Q: What does GGA-PBEsol give for Pb substituting for Ga (site 2 of 2) in CaGa4O7 (C2/c) (1 in 8)?
A: The substitution energy is 3.65 eV.